DFT results

| compound | space group | functional | calculated bandgap difference (lowest direct − fundamental, DD-RSH-CAM) [eV] |
|---|---|---|---|
| Ag$_2$BeSnS$_4$ | I$\bar{4}$ | DD-RSH-CAM with spin-orbit coupling | 0.00 |